Computed values

With r²SCAN+rVV10, we obtain for the etch step CF3I(g) → CF2 (on 1 Al) + F (on 1 Al) + I (on 1 Al), where the CF2 is held only through its F, with no bond from its C to the surface (CF3I breaking its C-I bond) on bare AlN(10-10) slab (0.93 nm² supercell) (remark: a far lower form of the product probably exists; charges from the smooth valence density) a net Bader charge on the atoms originating from the gas, with the products adsorbed of -1.56 e.
Calculations on the etch step CHF3(g) → CF2 (near the surface, with no covalent bond to it) + F (on 2 Ga) + H (on 1 O) (CHF3 breaking its C-F bond) on unpassivated β-Ga2O3 (010) surface (1.37 nm² supercell) with r²SCAN+rVV10 (remark: the surface is metastable, as it has a lower form; charges from the smooth valence density) yield a net Bader charge on the atoms originating from the gas, with the products adsorbed of -0.04 e.